Ru impurity in Mo₃Al [Pm3̄n] (Δμi ≤ 0 and vacancy E_f ≥ 0 as the only bounds on the rich limits, no limits from other compounds) was studied in optB86b-vdW on r2SCAN geometries (remark: the same calculation in r2SCAN missed its lab check; this route is in doubt), where its equilibrium activation energy of diffusion by Mo vacancies, from its most stable site (Mo-rich) equals 6.11 eV and its equilibrium activation energy of diffusion by Mo vacancies, from its most stable site (Al-rich) equals 5.81 eV.

Nb on Zr's site next to interstitial O in monoclinic ZrO2 [P21/c] (charge -2, spin 1/2, about C1 symmetry, nucleus: Zr with 7 O at 2.05 to 2.38 Å, 3.42 Å from the atom with the most spin) was studied in r2SCAN on HSE06 geometries, where its net spin on the atom (in its Voronoi cell) equals 0.006 electrons.

The reaction AsHC(CH3)3* → AsH2* + CH2C(CH3)2(g) (β-hydride elimination; the group's β H atom goes to the As atom that bore the alkyl) at the two atoms of one dimer (Si-AsHC(CH3)3 and Si-H) on 2×1-reconstructed Si(001), otherwise H-terminated (surface supercell of 2.36 nm²) was studied in r2SCAN+rVV10, where its zero-point correction to the reaction energy (to the separated products) equals -0.19 eV.

Ir on Si's site in ZrSiO4 [I41/amd] was studied in r2SCAN with HSE06 band edges (remark: spin-orbit coupling matters here, and is left out; less sure for a partly filled d or f shell; the host's gap may be too narrow), where its transition level above valence band (0/-1) equals 3.87 eV, its transition level below conduction band (0/-1) equals 2.58 eV, its transition level above valence band (-1/-2) equals 4.55 eV and its transition level below conduction band (-1/-2) equals 1.90 eV.

Within RPBE//r2SCAN+rVV10, the reaction CH3* + H* → CH4(g) (recombinative desorption) at two bonded surface atoms (In-CH3 and As-H) on InAs (110) surface, otherwise clean (surface supercell of 1.57 nm²) (remark: not checked against measurements) is found to have a reaction energy (to the separated products) of -0.88 eV, a reaction energy (to the adsorbed products, before desorption) of -0.75 eV and a desorption energy of the gaseous product of -0.13 eV.

A Ga atom (bonded to 4 O at 1.84 to 1.88 Å) (the higher in coupling of 2 such) in indium gallium oxide (amorphous, 1 In per 5 Ga) (melt-quench model no. 6, without defects) was studied in HSE06 on r2SCAN geometries (remark: such values missed their lab check; a learned potential made the glass), where its quadrupole coupling C_Q of ⁷¹Ga equals 19.9 MHz.

Within DD-PBE0 on r2SCAN geometries, Ir_i in amorphous ZrO₂ (average of the lowest-energy sites of the cells) (remark: not checked against measurements; a learned potential made the glass) is found to have a transition level above valence band (+3/+1) of 3.03 eV and a transition level above valence band (+1/-1) of 3.75 eV.

Within LAK on r2SCAN geometries, an In atom (bonded to 6 O; to 5 O without the defect; 3.60 Å from the defect) at interstitial H (charge -1; as H on metal; nearest metals Zn at 1.7 Å, In at 1.9 Å, In at 3.1 Å, Zn at 3.2 Å and In at 3.2 Å) in a-In–Ga–Zn–O with cation ratio In:Ga:Zn = 4:1:1 (remark: such values missed their lab check, which had only other elements; a learned potential made the glass; usually not the lowest form at this charge) is found to have a quadrupole coupling C_Q of ¹¹⁵In of -196 MHz.

Within ωB97M-V//ωB97X-D3(BJ), the gas-phase dissociation GaMe2(hmds)⁺ → GaMe(hmds) + CH3⁺ (hmds: bis(trimethylsilyl)amido) (remark: not checked against measurements) is found to have a dissociation energy at 0 K of 5.31 eV.

Within HISS + one-dimensional multiphonon theory with HSE06 coupling, the (v_Hf + W_Hf) complex in monoclinic HfO₂ [P2₁/c] (μ_tot(q = -2) = 0 μB, μ_tot(q = -3) = 1 μB) (remark: such values missed their lab check badly, and real capture can be far faster) is found to have a direct multiphonon capture cross-section at 300 K (electron capture at charge -2) of 7.7e-23 cm².

Within r2SCAN (VASP), O substituting for As at the (110) antiphase boundary in GaAs [F4̄3m] (slid along the fault plane from the ideal geometry, net charge +1, vs. the equivalent bulk site) (remark: not checked against measurements; the reference site may not be converged; the charge may not stay on the guest) is found to have a site energy (1.1 Å from the fault's middle, beside 1 As and 3 Ga) of -0.053 eV, a site energy (3.0 Å from the fault's middle, beside 4 Ga) of -0.237 eV, a site energy (5.0 Å from the fault's middle, beside 4 Ga) of 0.002 eV and a site energy (7.0 Å from the fault's middle, beside 4 Ga) of -0.094 eV.

Within ωB97M-V//r2SCAN+rVV10, the ligand transfer O* + CF4 → O-CF3* + F*, which hands F to a top Mg atom (originally bonded to 5 O) on bare MgO(100) (1.41 nm² cell) (remark: not checked against measurements) is found to have an activation barrier (from the adsorbed state) of 2.56 eV, a transition-state energy (relative to the separated reactants) of 2.30 eV, a reverse barrier of 2.89 eV and an overall barrier (largest rise from any state to a later one) of 2.56 eV.

Within PBE0-D3(BJ)/SMD//B3LYP-D4, F⁻-induced Si–O bond scission in the SiO₂ model cluster Si(OSiH₃)F₂-OSiH₃ in water (associative pathway, 4 additional explicit waters, etchant concentration 1 mol/L) (remark: this method missed its lab check) is found to have a Gibbs energy barrier at 25 °C (largest rise from the reactants or any minimum reached first) of 45.7 kJ/mol and a log10 of the Eyring rate per bond in s⁻¹ (25 °C, 1 mol/L of etchant) of 4.8.

(CH₃)₂NNH₂ on Ru(0001) precovered with 1.3 ethylbenzene molecules per nm² (1.59 nm² cell, PhEt: ethylbenzene) was studied in rev-vdW-DF2, where its net Bader charge on the adsorbate equals 0.10 e, its work function change on adsorption equals -0.63 eV and its highest harmonic wavenumber of the adsorbate equals 3305 cm-1.

The bound Ar–vacancy pair, with the vacancy on the Pt site, in PtAl₂ [Fm3̄m] (Ar coordinated by 8 Al) was studied in DFT (r2SCAN), where its Bader charge of Ar equals -0.20 e and its Bader volume of Ar equals 23.6 Å³.

Within ωB97M-V/C-PCM//B3LYP-D4, H₃PO₄ attack on a MoO₂(OH)-OMoO₂OH cluster representing MoO₃ with Mo–O bond rupture in aqueous medium (with 3 extra explicit water molecules and 1 M etchant, route where the new group first attaches to the metal) (remark: this method missed its lab check; includes the metal's uptake of water; the metal may hold too few waters; forms with a further bridge, which can be much lower, were left out) is found to have a Gibbs energy of the first transition state relative to the separated reactants (Mo-O forms and H transfer, 25 °C) of 4.9 kJ/mol, a Gibbs energy of the intermediate relative to the separated reactants (with the bond whole and a new group other than water on the metal, 25 °C) of -42.4 kJ/mol, a Gibbs energy of the second transition state relative to the separated reactants (Mo-O breaks, 25 °C) of 1.0 kJ/mol and a Gibbs energy of the product complex relative to the separated reactants (25 °C) of -20.5 kJ/mol.

Within DD-PBE0 on HSE06 geometries, the (N_O + N_O) complex in theta-Al₂O₃ [C2/m] (charge +1, spin 1/2, on the O site with 3 Al at a mean 1.79 Å and the O site with 3 Al at a mean 1.79 Å, about C2h symmetry, nucleus: O with 3 Al at 1.73 to 1.91 Å, 3.22 Å from the atom with the most spin, mean of 4 alike) (remark: this charge is never the stable one) is found to have an isotropic ¹⁷O hyperfine coupling a of -0.27 MHz, an axial ¹⁷O hyperfine coupling b (A∥ = a + 2b) of -0.56 MHz, a quadrupole coupling eQVzz/h of ¹⁷O of 3.25 MHz and a net spin on the atom (in its Voronoi cell) of 0.002 electrons.

Within HSE06 on r2SCAN geometries, an O atom (bonded to 1 In and 2 Ga at 1.86 to 2.24 Å) in a-In–Ga–Zn–O with cation ratio In:Ga:Zn = 2:3:1 (melt-quench model no. 3, without defects) (remark: such values missed their lab check; a learned potential made the glass) is found to have a quadrupole coupling C_Q of ¹⁷O of 5.18 MHz.

beta-Ga₂O₃ (C2/m) containing 3.2×10²¹ bismuth atoms per cubic centimeter in place of 8.33% of its gallium atoms (neutral dopant in a periodic supercell, site coordinated by 6 O, undoped r2SCAN lattice parameters, without SOC) was studied in TASK on r2SCAN geometries (remark: not checked against measurements), where its band velocity relative to the undoped band's (corrected for the array's band folding, conduction band, at the level that one electron per dopant would reach) equals 0.84, its spectral weight kept by the unfolded band (conduction band, at the level that one electron per dopant would reach) equals 66 %, its share of the band on Bi (conduction band, at the level that one electron per dopant would reach) equals 9.4 % and its share of the band on the replaced atom before doping (conduction band, at the level that one electron per dopant would reach) equals 4.1 %.

Within PBE0-D3(BJ)/SMD//B3LYP-D4 with no outer waters and a literature proton hydration energy, the couple [WOF₄(H₂O)]⁻(aq)/[WF₄(OH)₂]²⁻(aq) (remark: the same calculation in ωB97M-V/SMD missed its lab check; the method's mean absolute error on like measurements is 0.38 V) is found to have a standard reduction potential vs SHE of -1.44 V.

Within DFT (r2SCAN), a Zn atom (bonded to 4 O; 3.44 Å from the defect) at an O vacancy (charge +2; the missing O was bonded to 4 In; nearest metals In at 2.3 Å, In at 2.5 Å, In at 2.7 Å, In at 2.8 Å and Zn at 3.1 Å) in indium zinc oxide (amorphous, 1 In per 1 Zn) (remark: such values missed their lab check; a learned potential made the glass; includes a lasting rearrangement of the glass) is found to have a quadrupole coupling C_Q of ⁶⁷Zn of 16.5 MHz and a field-gradient asymmetry η of 0.24.

Within DFT (r2SCAN), F on O's site in amorphous Ga-Zn oxide (Ga:Zn = 2:1) (at an O site originally bonded to Ga at 1.81 Å, Ga at 1.88 Å, Zn at 1.99 Å, Fermi level at the conduction band minimum, against ½F2 and ½O2) (remark: a learned potential made the glass; not checked against measurements; one site in one model; includes a lasting rearrangement of the glass) is found to have a formation energy (charge +1) of -0.21 eV.

Within TASK on r2SCAN geometries, tungsten-doped rutile GeO₂ (P42/mnm), 4.17% Ge-site substitution, 1.5×10²¹ cm⁻³ (neutral-dopant supercell, cell held at the pristine r2SCAN lattice, point symmetry mmm at the site, spin-orbit coupling omitted) (remark: not checked against measurements; another form is close in energy, and other methods may prefer it) is found to have a calculated mean energy of the lowest majority-spin W d level in the gap (above the valence band edge) of 1.94 eV, a calculated bottom of the lowest majority-spin W d level in the gap (above the valence band edge) of 1.93 eV, a calculated top of the lowest majority-spin W d level in the gap (above the valence band edge) of 1.95 eV, a filling of the lowest majority-spin W d level in the gap of 100 % and a share on W of the lowest majority-spin W d level in the gap of 78 %.

The (Ti_Si + C_Si) complex in β-Si₃N₄ (spin magnetic moments of 0 and 1 μB in charge states -2 and -3, respectively, metastable in charge state -3) was studied in HISS (remark: the spin is unsure; such values missed their lab check), where its vertical emission energy if radiative (electron capture at charge -2) equals 0.55 eV, its vertical photoionization energy (electron release from charge -3) equals 2.09 eV, its vertical emission energy if radiative (hole capture at charge -3) equals 4.53 eV and its vertical photoionization energy (hole release from charge -2) equals 6.08 eV.

Within r2SCAN ΔSCF on r2SCAN+rVV10 geometries, a Si atom (in Cl2HSi; bonded to H and 2 Cl, and to O of the surface) of reacted SiHCl3 (split into Cl2HSi (on La and O) and Cl (on La)) on bare (0001)-oriented slab of hexagonal La₂O₃ (areal coverage of 0.83 per square nanometer) (remark: not checked against measurements; other products may be lower; a little less sure, as it converged slowly) is found to have a core-level Si 2p3/2 binding-energy shift (relative to Si bonded to H and 3 Cl in gaseous SiHCl3) of -2.25 eV and a final-state (screening) part of the Si 2p3/2 shift (relative to Si bonded to H and 3 Cl in gaseous SiHCl3) of -1.07 eV.

interstitial H in a non-crystalline In-Ga-Zn mixed oxide (In:Ga:Zn = 10:1:1 by moles of metal) (S6 (177-atom structural model)) was studied in r2SCAN + transition-state theory (remark: a learned potential made the glass; not checked against measurements), where its ratio of the proton's diffusivity to the deuteron's (at 100 °C) equals 1.9, its ratio of the proton's diffusivity to the deuteron's (at 200 °C) equals 1.7 and its ratio of the proton's diffusivity to the deuteron's (at 300 °C) equals 1.6.

gaseous Al(SiCl3)Cl2 (name: dichloro(trichlorosilyl)aluminium) was studied in binary-encounter-Bethe (BEB) theory on G0W0 levels//ωB97X-D3(BJ) (remark: not checked against measurements), where its total electron-impact ionization cross section at 12 eV equals 0.178 Å², its total electron-impact ionization cross section at 15 eV equals 2.68 Å², its total electron-impact ionization cross section at 20 eV equals 8.37 Å², its total electron-impact ionization cross section at 30 eV equals 15.7 Å², its total electron-impact ionization cross section at 50 eV equals 21.2 Å² and its total electron-impact ionization cross section at 70 eV equals 22.0 Å².

the reaction RhH(CO)4* → Rh(CO)4* + H* on Rh(111) precovered with 7.9 CO per nm² (1.01 nm² cell) was studied in r2SCAN+rVV10//rev-vdW-DF2 (remark: the same calculation in rev-vdW-DF2 missed its lab check on clean surfaces' barriers; only an estimate, as no saddle converged; the slab's lower magnetic state isn't used), where its energy of the transition state relative to the gas-phase reactant equals -3.19 eV.

One He atom in Si-rich a-SiN:H with 13 at.% H (Si₅₂N₅₆H₁₆ model) was studied in transition-state theory on r2SCAN on r2SCAN+rVV10 geometries (remark: not checked against measurements; the glass is a bond-switching model; uncertain by an order of magnitude or more; a real film may be far more permeable), where its log10 of the permeability in mol/(m s Pa) (dilute gas, 25 °C, median over 5 cells) equals -36.8, its log10 of the permeability in mol/(m s Pa) (dilute gas, 200 °C, median over 5 cells) equals -28.2 and its log10 of the permeability in mol/(m s Pa) (dilute gas, 400 °C, median over 5 cells) equals -23.8.

Within r2SCAN+rVV10, the etch step *GeBr3 + HBr(g) → *GeBr3-Br + H (on 1 O) (HBr splitting its H-Br bond; once the site has reacted with 3 HBr) on bare rutile GeO2(110) (1.07 nm² cell) (remark: not checked against measurements; other bonds change too; sensitive to the slab's thickness) is found to have a reaction energy (from the separated reactants to the product) of -1.84 eV.

GaN (space group P63mc) doped with 2.7×10²¹ cm⁻³ Zr (6.25% of the Ga sublattice) (neutral dopants arranged periodically, fixed undoped r2SCAN cell, without spin-orbit interaction) was studied in TASK on r2SCAN geometries (remark: the same calculation in HSE06 missed its lab check; dopant states pin the Fermi level, so the carrier count is an estimate), where its Fermi level above the valence band edge equals 4.527 eV and its rise of the absorption edge equals 1.766 eV.

A Ga atom (bonded to 4 O at 1.83 to 1.91 Å) in gallium zinc oxide (amorphous, 5 Ga per 1 Zn) (melt-quench model no. 6, without defects) was studied in HSE06 on r2SCAN geometries (remark: such values missed their lab check; a learned potential made the glass), where its quadrupole coupling C_Q of ⁷¹Ga equals -19.5 MHz.